- AlSb [F$\bar{4}$3m], carbon on the antimony sublattice at the Sb-core 30° Shockley partial dislocation, Burgers vector 1/6⟨112⟩, line along ⟨110⟩, glide plane (111), core structure: glide set, with its core atoms paired along the line, one defect per 17.5 Å of line: DFT (r2SCAN) shortest interatomic distance from C in the bulk crystal (charge state -1) 2.04 angstrom, Löwdin partial charge of C in the bulk for the -1 charge state -1.01 e